Simulation summary

Mg2CdZnO4 (No. 6)
functional: SevenNet-l3i5 (machine-learned potential)
K_0: 111 GPa

ordered In0.5Al0.5Te (No. 187)
functional: r²SCAN+D3(BJ)
K_0: 23 GPa

Al5BN6 (P-62m)
functional: rVV10
K_0: 94 GPa

MnFeNi (No. 47)
functional: MEAM (force field)
K_0: 166 GPa

CdSnSiGeO7 (P1)
functional: MACE-MPA-0 (machine-learned potential)
K_0: 134 GPa

YSc3Pt4Bi4 (P-43m)
functional: DFT-PBEsol
K_0: 107 GPa

ilmenite LN
functional: DFT-PBE
K_0: 82 GPa
experiment: LiNbO3 (trigonal, R3c): bulk modulus 117.38 GPa (single crystal, 298 K, Hill average of single-crystal constants, adiabatic, ultrasonic pulse)

Zn3TeO2 (Cmc21)
functional: MACE-MPA-0 (machine-learned potential)
K_0: 82 GPa